Computed values

## C-substituted NiAl(100) (Al-terminated, one Al → C, site depth 2.9 Å)
RPBE on rescaled rev-vdW-DF2 geometries results
remark: the same calculation in rev-vdW-DF2 missed its lab check on pure metals; the clean slab may be magnetic; metastable, as a structure with a displaced host atom lies lower
substitutional defect formation energy (μ_C from gaseous CH₄ minus 2 H₂, μ_Al from bulk solid Al): 5.14 eV

## substitutional Ag at the Ni site 3.3 Å below the Ni/Si-terminated NiSi(010) surface, unit cell with b < a < c
r2SCAN+rVV10 on rescaled rev-vdW-DF2 geometries results
remark: the same calculation in rev-vdW-DF2 missed its lab check on pure metals
substitution energy of Ag for Ni relative to solid Ag and ferromagnetic bulk Ni: 2.45 eV
segregation energy relative to the equivalent site 5.0 Å below the surface (negative if this site is favored): -0.05 eV

## amorphous W₅₀Si₂₀N₃₀ with one W atom replaced by La, arithmetic mean over sites
RPBE on r2SCAN geometries results
remark: not checked against measurements; a learned potential made the glass; the glass settled further at some sites
E_sub with μ_La and μ_W set to the bulk elements: 0.57 eV

## Ti-substituted ZrSi₂(021) (Si-terminated, one Si → Ti, site depth 5.6 Å), unit-cell axes c < a < b, Ti not retained on the lattice site
rev-vdW-DF2 results
remark: this method missed its lab check on pure metals
ΔE_sub (Ti from Ti(s), Si to Si(s)): 1.12 eV